Simulation summary

a-In–Ga–Zn–O with cation ratio In:Ga:Zn = 1:4:1, Ga atom (neighbours O at 1.81, 1.85, 1.86 and 1.89 Å; nearest metal In at 2.94 Å; 2.14 Å from the defect) at an O vacancy (charge +2; the missing O was bonded to 2 Ga and 1 Zn; nearest metals Ga at 2.1 Å, Ga at 2.4 Å, Ga at 2.8 Å, Ga at 3.0 Å and Zn at 3.2 Å)
functional: HSE06 on r2SCAN geometries
remark: such values missed their lab check; a learned potential made the glass
quadrupole coupling C_Q of ⁷¹Ga: 5.7 MHz
field-gradient asymmetry η: 0.17

a-In–Ga–Zn–O with cation ratio In:Ga:Zn = 2:3:1, Ga atom (bonded to 5 O; 3.60 Å from the defect) at an O vacancy (charge +2; the missing O was bonded to 2 In and 2 Ga; nearest metals Ga at 2.2 Å, In at 2.4 Å, In at 2.5 Å, Ga at 3.0 Å and Ga at 3.3 Å)
functional: r2SCAN
remark: such values missed their lab check; a learned potential made the glass
quadrupole coupling C_Q of ⁷¹Ga: 28.6 MHz
field-gradient asymmetry η: 0.23

InGaZnO₄ in a low-density amorphous state at 5.24 g/cm³, Ga atom (bonded to 4 O; 2.78 Å from the defect) at an O vacancy with one H 2.5 Å away (charge -1; as H on metal; the missing O was bonded to 2 In and 2 Zn; the metals nearest to the vacant site are In at 1.7 Å, Zn at 1.8 Å, In at 2.1 Å, Zn at 2.3 Å and Ga at 3.4 Å)
functional: LAK on r2SCAN geometries
remark: such values missed their lab check; a learned potential made the glass; it may ionize in a larger cell; metals trap two of the electrons, and in HSE06 such forms are almost never as stable as charge +1
quadrupole coupling C_Q of ⁷¹Ga: 25.7 MHz

amorphous In-Ga oxide (In:Ga = 2:1), Ga atom (with a share of the trapped electrons; neighbours O at 1.90, 1.97 and 1.97 Å; nearest metal In at 3.06 Å; 1.5 Å from the defect) at an O vacancy (charge 0; the missing O was bonded to 2 In and 1 Ga; nearest metals Ga at 1.5 Å, In at 1.9 Å, In at 2.4 Å, In at 3.2 Å and Ga at 3.3 Å)
functional: HSE06 on r2SCAN geometries
remark: such values missed their lab check; a learned potential made the glass
quadrupole coupling C_Q of ⁷¹Ga: 27.7 MHz
field-gradient asymmetry η: 0.08